Simulation summary

Task: estimate the r²SCAN+rVV10//rev-vdW-DF2 result for the reaction 1/2 [RuCl2(CO)3]2(g) + H2(g) → Ru(s) + 3 CO(g) + 2 HCl(g) (remark: this method missed its lab check, putting depositions too far uphill).
Answer: ZPE-uncorrected reaction energy (electronic energies only) 3.48 eV, thermodynamic driving force as ΔG of reaction at 200 °C, each gas at 1 bar 0.79 eV, thermodynamic driving force as ΔG of reaction at 300 °C, each gas at 1 bar 0.28 eV and thermodynamic driving force as ΔG of reaction at 400 °C, each gas at 1 bar -0.23 eV

Q: What does RPBE//rev-vdW-DF2 give for the reaction Mo(CH2CHCHCH2)3(g) + 3/2 (CH3)3CNH2(g) → Mo(s) + 3/2 CH3C(CH2)CH3(g) + 3 CH3CHCH2(g) + 3/2 CH3CN(g) (remark: this method missed its lab check, putting depositions too far uphill)?
A: The ZPE-uncorrected reaction energy (electronic energies only) is -1.01 eV, the thermodynamic driving force as ΔG of reaction at 200 °C, each gas at 1 bar is -4.60 eV, the thermodynamic driving force as ΔG of reaction at 300 °C, each gas at 1 bar is -5.29 eV and the thermodynamic driving force as ΔG of reaction at 400 °C, each gas at 1 bar is -5.96 eV.

Task: estimate the rev-vdW-DF2 result for the reaction IrCp(CO)2(g) + 15/2 H2(g) → Ir(s) + 2 CO(g) + 5 CH4(g) (remark: this method missed its lab check, putting depositions too far uphill).
Answer: ZPE-uncorrected reaction energy (electronic energies only) -4.83 eV, thermodynamic driving force as ΔG of reaction at 200 °C, each gas at 1 bar -3.31 eV, thermodynamic driving force as ΔG of reaction at 300 °C, each gas at 1 bar -3.21 eV and thermodynamic driving force as ΔG of reaction at 400 °C, each gas at 1 bar -3.08 eV

Q: What does r²SCAN+rVV10//rev-vdW-DF2 give for the reaction Rh(C2H4)2Cp(g) + 1/2 H2(g) → Rh(s) + CpH(g) + 2 C2H4(g) (remark: this method missed its lab check, putting depositions too far uphill)?
A: The ZPE-uncorrected reaction energy (electronic energies only) is 0.48 eV, the thermodynamic driving force as ΔG of reaction at 200 °C, each gas at 1 bar is -0.75 eV, the thermodynamic driving force as ΔG of reaction at 300 °C, each gas at 1 bar is -1.00 eV and the thermodynamic driving force as ΔG of reaction at 400 °C, each gas at 1 bar is -1.24 eV.